[MACE-MPA-0 (machine-learned potential)] Cd₃ZnSe₃Te (space group Cm, monoclinic), +0.75% uniaxial strain along [100]: lowest Γ-point phonon frequency excluding acoustic modes (imaginary reported as negative) = 33.12 cm-1